AlN(0001), with three F for every four top Al atoms, etch step *AlF + *N + HF(g) + H2O(g) → *AlF-F + *N-H + H2O(g) (HF splitting its H-F bond over AlF and N, with H2O as the proton's relay), at a site with one N that starts bonded to Al at 1.91, Al at 1.93, Al at 1.94 and Al at 1.95 Å, 1.00 nm² cell by r²SCAN+rVV10 (remark: other bonds change too; the polar slab has an unscreened field; the saddle covers only a later part of the step) → Al-F distance at the transition state (a bond that the reaction forms) 1.91 Å, O-H distance at the transition state (a bond that the reaction forms) 1.60 Å, N-H distance at the transition state (a bond that the reaction forms) 1.50 Å, scissile F–H bond length in the transition structure 0.98 angstrom, scissile O–H bond length in the transition structure 1.08 angstrom, lower limit for the imaginary reaction-coordinate frequency of the activated complex 355 cm^-1